Task: estimate the r2SCAN result for LaCrOS₂ (Pnma).
Answer: La 5d orbital occupancy per atom 1.3, centroid of the occupied La 5d PDOS (E_VBM = 0) -3.55 eV, La 4f orbital occupancy per atom 0.2, centroid of the occupied La 4f PDOS (E_VBM = 0) -2.66 eV, Cr 3d orbital occupancy per atom 4.4 and centroid of the occupied Cr 3d PDOS (E_VBM = 0) -2.10 eV

Task: estimate the r2SCAN result for Mg3GaSn2 (Cmmm).
Answer: reflectivity at 450 nm 80 %, reflectivity at 550 nm 77 %, reflectivity at 633 nm 74 % and reflectivity at 650 nm 73 %

Task: estimate the r2SCAN+rVV10 shifted to the HSE06 gap result for BaLa2S4 (Cmcm).
Answer: calculated excess of the optical onset over the energy gap 0.37 eV, photon energy at which the direct absorption coefficient reaches 10 μm⁻¹ 3.57 eV, direct absorption coefficient at 589 nm 0.00 per μm and theoretical maximum power conversion efficiency of a 0.5 μm thick solar cell from direct absorption 6.2 %

Q: What does r2SCAN give for tin-119 Mössbauer spectra of SrFe₂Sn₂ (Pmmn)?
A: The δ(Sn) relative to CaSnO₃ or SnO₂ is 1.85 mm/s, the tin quadrupole splitting Δ is -1.29 mm/s, the electric field gradient V_zz at Sn is 15.6 ×10²¹ V/m² and the Sn quadrupolar asymmetry parameter η_Q is 0.04.

Q: What does r2SCAN shifted to the HSE06 gap give for KPaWO₆ (Imma)?
A: The refractive index at 589 nm for light polarized along a is 2.08, the refractive index along the b axis at 589 nm is 2.08 and the n (E ∥ c, λ = 589 nm) is 2.09.

Task: estimate the HSE06 result for Mo₂(PO₄)₃ (P1).
Answer: largest unsigned sphere-projected magnetic moment among molybdenum sites 1.10 μ_B

Task: estimate the r2SCAN result for Mg₃PtN (Pm3̄m).
Answer: absorptive part of the interband relative permittivity at 3 eV 9.6 and absorptive part of the interband relative permittivity at 5 eV 4.8

Task: estimate the r2SCAN result for RhPdSb (P4/nmm).
Answer: electric field gradient V_zz at Sb -12.5 ×10²¹ V/m², Sb quadrupolar asymmetry parameter η_Q 0.00, magnitude of e²qQ/h at the Sb site 164 MHz and highest Sb NQR frequency 49.3 MHz

Task: estimate the r2SCAN+rVV10 result for Cs₂SnPo₃ (C2/m).
Answer: calculated lowest direct energy gap with spin–orbit effects 0.47 eV

Q: What does r2SCAN give for alpha-Ga4GeO8 (C2/m)?
A: The VB1–VB2 splitting is 0.22 eV.

Q: What does r2SCAN give for Ba₂Ru₃O₈ (C2/m)?
A: The stiffness coefficient c46 is 3.4 GPa.

Task: estimate the r2SCAN+U result for RbFeCr₂O₈ (Pnma).
Answer: separation of the two highest valence bands in the VBM spin channel 0.00 eV

Q: What does r2SCAN give for NbIrSi (P2₁/m)?
A: The DOS at E_F with SOC is 0.38 per eV per atom and the E_coh (SOC) is 6.67 eV atom⁻¹.

Q: What does r2SCAN+rVV10 give for Mn₂CrS₆ (C2/m)?
A: The ⟨q_Bader⟩(Mn) is 1.33 e, the ⟨q_Bader⟩(Cr) is 1.39 e and the ⟨q_Bader⟩(S) is -0.67 e.

Task: estimate the r2SCAN result for the 193Ir Mössbauer spectrum of ZrIrP (Pnma).
Answer: isomer shift (IS) at the Ir site relative to Ir metal -0.76 mm/s

Q: What does HSE06 give for C₁₂H₁₂N₂ (P1̄)?
A: The calculated minimum direct band gap is 3.95 eV and the calculated E_g (with SOC) is 3.95 eV.

Q: What does r2SCAN give for La₂Ru₃IrGe₄ (P4̄m2)?
A: The Drude plasma energy ħΩ_p is 3.79 eV, the √⟨v_F²⟩ is 5.03 ×10⁵ m/s, the ρ_0 × λ is 19.1 ×10⁻¹⁶ Ω m², the lowest Drude plasma frequency is 3.01 eV, the largest principal value of ω_p is 5.01 eV and the best-axis ρλ is 13.1 ×10⁻¹⁶ Ω m².

Q: What does r2SCAN+rVV10 shifted to the HSE06 gap give for TlAgTcCl6 (P-31c)?
A: The calculated excess of the optical onset over the energy gap is 0.09 eV, the photon energy at which the direct absorption coefficient reaches 10 μm⁻¹ is 2.46 eV, the direct absorption coefficient at 589 nm is 0.00 per μm and the theoretical maximum power conversion efficiency of a 0.5 μm thick solar cell from direct absorption is 14.6 %.

Task: estimate the HSE06 result for C₉H₉Br₂CuN₂ (C2/m).
Answer: calculated minimum direct band gap 1.27 eV and calculated E_g (with SOC) 1.21 eV

Q: What does r2SCAN+rVV10 give for C₁₆H₁₆S₂ (P2₁/c)?
A: The calculated energy band gap is 2.53 eV.

Q: What does r2SCAN give for Zr₂TiNi₃PdAs₄ (Pm)?
A: The worst-axis resistivity scaling figure of merit ρ_0 × λ is 234 ×10⁻¹⁶ Ω m².

Q: What does r2SCAN+rVV10 give for C₄H₁₃N₃NiO₆V₂ (P1̄)?
A: The stiffness coefficient c44 is 6.5 GPa, the stiffness coefficient c55 is 12.8 GPa, the stiffness coefficient c66 is 12.0 GPa, the stiffness coefficient c14 is -0.8 GPa, the stiffness coefficient c15 is 4.1 GPa and the stiffness coefficient c16 is 1.4 GPa.

Task: estimate the r2SCAN+rVV10 result for Y₃Se₄ (C2/m).
Answer: Y 4d orbital occupancy per atom 1.9, Se 4p orbital occupancy per atom 4.7 and E_F-referenced center of mass of the occupied Se 4p partial DOS -4.19 eV

Q: What does r2SCAN+rVV10 give for KRhH₂Cl₈ (P1̄)?
A: The conduction-band effective mass at 10° from the c axis is 1.9 mₑ, the m_e* (4° from [11̄0]) is 10 mₑ and the m_e* (19° from [111̄]) is 37 mₑ.